1. hexagonal LiTaO$_2$ (space group P6$_3$/mmc, hexagonal), F in an interstitial position: DFT-r2SCAN (remark: may include the filling of a band) binding energy of one added F atom -0.06 eV
2. monoclinic Cu$_2$ScO$_4$ (space group C2/c, monoclinic), (111) slab: DFT-r2SCAN adsorption energy of H2O by r2SCAN -1.06 eV, adsorption energy of NH3 by r2SCAN -1.26 eV, adsorption energy of H2O less that of NH3 by r2SCAN 0.197 eV
3. Zr3Se (space group P42/n): r2SCAN, Reuss's bound at 300 K Reuss bulk modulus at 300 K by r2SCAN 116.3 GPa
4. monoclinic AgGaGe$_2$Se$_6$ (space group Cc, monoclinic): r2SCAN+rVV10 density 5.02 g/cm³, energy above competing phases 18 meV/atom, cohesive energy 3.43 eV/atom [expt.: AgGaGe2Se6 (orthorhombic γ-phase, Fdd2): density 4.9592 g/cm³ (calculated from X-ray cell)]
5. monoclinic Mg$_8$Cd$_4$Zn$_3$SnS$_{16}$ (space group Cm, monoclinic), spin-paired calculation: r2SCANh formation energy -1.2 eV/atom
6. cubic CdRh$_2$O$_4$ (space group Fd$\bar{3}$m, cubic): DFT-r2SCAN volume 12 Å³/atom
7. orthorhombic MgPd$_2$Si (space group Pnma, orthorhombic): DFT-r2SCAN magnetic moment 0.0 μB/atom
8. tetragonal Ti$_2$WGa (space group P4/mmm, tetragonal): r2SCAN+rVV10 density 9.26 g/cm³, energy above competing phases 23 meV/atom, cohesive energy 5.67 eV/atom, states at Fermi level 0.52 per eV per atom
9. orthorhombic Sn$_3$GeO$_8$ (space group Immm, orthorhombic), P in an interstitial position: the study of a defect (r2SCAN, against HSE06's band edges) defect's formation energy in mid-gap, under the growth that favours it -0.29 eV, interstitial's formation energy in mid-gap, from its element -2.11 eV
10. trigonal Ba$_3$MgTaNbO$_9$ (space group P3m1, trigonal): DFT-r2SCAN density 6.89 g/cm³, energy above competing phases 0 meV/atom, cohesive energy 6.45 eV/atom
11. half-Heusler lithium zinc arsenide (space group F$\bar{4}$3m, cubic): the study of doping limits (r2SCAN, against HSE06's band edges) n-type doping limit below the conduction-band bottom 0.70 eV, p-type doping limit above the valence-band top -0.47 eV
12. monoclinic Cu$_{24}$PtTi$_3$Mo$_4$Se$_{32}$ (space group Cm, monoclinic): DFT-r2SCAN volume 22 Å³/atom